Computed values

Mn/Cu(110) (single adatom, 1.5% biaxial tensile strain) / r²SCAN+rVV10 / distance to the nearest Cu atom (at the easiest hop's saddle) 2.39 Å / height above the clean surface's outermost atom (at the easiest hop's saddle) 1.23 Å / Bader charge (at the easiest hop's saddle) 0.61 e / magnitude of its Hirshfeld spin moment (at the easiest hop's saddle) 4.66 μB